crystal, space group, case, functional, electron affinity [eV]
ordered AlAs0.4Sb0.6(010), "Cm, No. 8", 8.4-Å-thick slab, HSE12s, 4.10
scheelite-type neodymium(III) arsenate(001), -, 5.7-Å-thick slab, SCAN+rVV10, 4.44